Crystal  System  Theory  Remark  Initial-state O 1s binding-energy shift (relative to its element's mean in the defect-free film) [eV]  Initial-state O 1s binding-energy shift (relative to the same atom without the defect) [eV]
InGaZnO4 (amorphous, low density, 5.53 g/cm³)  O atom (bonded to 1 In, 1 Ga and 1 Zn; to 1 In, 1 Ga and 2 Zn without the defect; 2.73 Å from the defect) at an O vacancy (charge +2; the missing O was bonded to 2 In and 1 Ga; nearest metals In at 2.4 Å, In at 2.5 Å, Ga at 2.9 Å, Ga at 3.0 Å and Zn at 3.1 Å)  r2SCAN  not checked against measurements; a learned potential made the glass; without the cell's charged background, about 0.2 eV higher per unit of positive charge; with the core hole its sign may differ  0.15  0.00